DFT results

PBEsol on HSE06 geometries run on cubic yttrium oxide, N_O-V_Y complex, charge 0, spin 1, on the Y site with 6 O at a mean 2.28 Å, about C1 symmetry, nucleus: Y with 5 O at 2.16 to 2.29 Å and 1 N at 2.70 Å, 2.7 Å from the atom with the most spin (remark: the isotropic part lacks core polarization) finished: ⁸⁹Y Fermi contact coupling a_iso = -6.36 MHz, axial component b of the ⁸⁹Y hyperfine tensor (where A∥ = a + 2b) = -1.25 MHz
DFT-HSE06 run on alpha-Al2O3 (R-3c), Ga on Al's site next to Y on Al's site, charge +1, spin 1/2, about C1 symmetry, nucleus: Y with 8 O at 2.07 to 3.07 Å, part of the defect, 4.24 Å from the atom with the most spin (remark: the isotropic part lacks core polarization) finished: ⁸⁹Y Fermi contact coupling a_iso = -5.39 MHz, axial component b of the ⁸⁹Y hyperfine tensor (where A∥ = a + 2b) = -1.99 MHz